We ran DFT (r2SCAN) on ABW-type LiZnPO4·H2O and found that its root-mean-square displacement of Li along one axis at 0 K is 0.083 Å, its root-mean-square displacement of Zn along one axis at 0 K is 0.046 Å, its root-mean-square displacement of H along one axis at 0 K is 0.168 Å, its root-mean-square displacement of P along one axis at 0 K is 0.043 Å and its root-mean-square displacement of O along one axis at 0 K is 0.067 Å. We ran DFT (r2SCAN) on Zr3GeO8 (I-42m) and found that its root-mean-square displacement of Zr along one axis at 0 K is 0.033 Å, its root-mean-square displacement of Ge along one axis at 0 K is 0.033 Å and its root-mean-square displacement of O along one axis at 0 K is 0.054 Å. When RuLa2NaO6 (P21/c) is calculated with DFT (r2SCAN), the root-mean-square displacement of Na along one axis at 0 K is 0.056 Å, the root-mean-square displacement of La along one axis at 0 K is 0.035 Å, the root-mean-square displacement of Ru along one axis at 0 K is 0.031 Å and the root-mean-square displacement of O along one axis at 0 K is 0.059 Å. We ran r2SCAN+U on Mn3As2O8 (P21/c) and found that its root-mean-square displacement of Mn along one axis at 0 K is 0.048 Å, its root-mean-square displacement of As along one axis at 0 K is 0.036 Å and its root-mean-square displacement of O along one axis at 0 K is 0.061 Å. We ran r2SCAN+rVV10 on BiLa2 (I4/mmm) and found that its root-mean-square displacement of La along one axis at 0 K is 0.040 Å and its root-mean-square displacement of Bi along one axis at 0 K is 0.035 Å. We ran DFT (r2SCAN) on OsPS (P21/c) and found that its root-mean-square displacement of Os along one axis at 0 K is 0.024 Å, its root-mean-square displacement of P along one axis at 0 K is 0.040 Å and its root-mean-square displacement of S along one axis at 0 K is 0.039 Å. We ran DFT (r2SCAN) on CuSeO4 (Pnma) and found that its root-mean-square displacement of Cu along one axis at 0 K is 0.045 Å, its root-mean-square displacement of Se along one axis at 0 K is 0.036 Å and its root-mean-square displacement of O along one axis at 0 K is 0.062 Å. When Rh4NdB4 (P42/nmc) is calculated with DFT (r2SCAN), the root-mean-square displacement of Nd along one axis at 0 K is 0.032 Å, the root-mean-square displacement of Rh along one axis at 0 K is 0.034 Å and the root-mean-square displacement of B along one axis at 0 K is 0.063 Å. When Ca4GeSe5 (I4) is calculated with r2SCAN+rVV10, the root-mean-square displacement of Ca along one axis at 0 K is 0.052 Å, the root-mean-square displacement of Ge along one axis at 0 K is 0.054 Å and the root-mean-square displacement of Se along one axis at 0 K is 0.044 Å. We ran r2SCAN+rVV10 on BiSiSe3 (R-3) and found that its root-mean-square displacement of Bi along one axis at 0 K is 0.039 Å, its root-mean-square displacement of Si along one axis at 0 K is 0.050 Å and its root-mean-square displacement of Se along one axis at 0 K is 0.046 Å. When Ni3N (P6322) is calculated with DFT (r2SCAN), the root-mean-square displacement of Ni along one axis at 0 K is 0.041 Å and the root-mean-square displacement of N along one axis at 0 K is 0.051 Å. We ran DFT (r2SCAN) on RhInMgO4 (P4122) and found that its root-mean-square displacement of Mg along one axis at 0 K is 0.049 Å, its root-mean-square displacement of In along one axis at 0 K is 0.033 Å, its root-mean-square displacement of Rh along one axis at 0 K is 0.029 Å and its root-mean-square displacement of O along one axis at 0 K is 0.052 Å. When BiPtScO6 (P42nm) is calculated with DFT (r2SCAN), the root-mean-square displacement of Bi along one axis at 0 K is 0.027 Å, the root-mean-square displacement of Pt along one axis at 0 K is 0.024 Å, the root-mean-square displacement of Sc along one axis at 0 K is 0.041 Å and the root-mean-square displacement of O along one axis at 0 K is 0.057 Å. We ran DFT (r2SCAN) on Ca4SbAsO (I4mm) and found that its root-mean-square displacement of Ca along one axis at 0 K is 0.054 Å, its root-mean-square displacement of Sb along one axis at 0 K is 0.038 Å, its root-mean-square displacement of As along one axis at 0 K is 0.044 Å and its root-mean-square displacement of O along one axis at 0 K is 0.060 Å. When MoSnScO6 (P42nm) is calculated with r2SCAN+U, the root-mean-square displacement of Sc along one axis at 0 K is 0.041 Å, the root-mean-square displacement of Sn along one axis at 0 K is 0.030 Å, the root-mean-square displacement of Mo along one axis at 0 K is 0.030 Å and the root-mean-square displacement of O along one axis at 0 K is 0.054 Å. When Al16Pd7Ti6 (Fm-3m) is calculated with DFT (r2SCAN), the root-mean-square displacement of Ti along one axis at 0 K is 0.051 Å, the root-mean-square displacement of Pd along one axis at 0 K is 0.036 Å and the root-mean-square displacement of Al along one axis at 0 K is 0.050 Å. When D019 SnMg3 is calculated with DFT (r2SCAN), the root-mean-square displacement of Mg along one axis at 0 K is 0.066 Å and the root-mean-square displacement of Sn along one axis at 0 K is 0.044 Å. When MgGeF6 (R-3) is calculated with DFT (r2SCAN), the root-mean-square displacement of Mg along one axis at 0 K is 0.050 Å, the root-mean-square displacement of Ge along one axis at 0 K is 0.035 Å and the root-mean-square displacement of F along one axis at 0 K is 0.061 Å. When inverse spinel Fe2NiO4 (Imma) is calculated with r2SCAN+U, the root-mean-square displacement of Ni along one axis at 0 K is 0.038 Å, the root-mean-square displacement of Fe along one axis at 0 K is 0.038 Å and the root-mean-square displacement of O along one axis at 0 K is 0.052 Å. When Co5NiS8 (F-43m) is calculated with DFT (r2SCAN), the root-mean-square displacement of Ni along one axis at 0 K is 0.042 Å, the root-mean-square displacement of Co along one axis at 0 K is 0.039 Å and the root-mean-square displacement of S along one axis at 0 K is 0.045 Å. We ran DFT (r2SCAN) on Co2Nb4C (Fd-3m) and found that its root-mean-square displacement of Nb along one axis at 0 K is 0.033 Å, its root-mean-square displacement of Co along one axis at 0 K is 0.042 Å and its root-mean-square displacement of C along one axis at 0 K is 0.051 Å. We ran DFT (r2SCAN) on spinel Mg2GeO4 and found that its root-mean-square displacement of Mg along one axis at 0 K is 0.047 Å, its root-mean-square displacement of Ge along one axis at 0 K is 0.032 Å and its root-mean-square displacement of O along one axis at 0 K is 0.050 Å. We ran DFT (r2SCAN) on Pd9Si2 (Pnma) and found that its root-mean-square displacement of Pd along one axis at 0 K is 0.037 Å and its root-mean-square displacement of Si along one axis at 0 K is 0.052 Å. We ran DFT (r2SCAN) on CdC2O4 (P21/c) and found that its root-mean-square displacement of Cd along one axis at 0 K is 0.041 Å, its root-mean-square displacement of C along one axis at 0 K is 0.054 Å and its root-mean-square displacement of O along one axis at 0 K is 0.064 Å.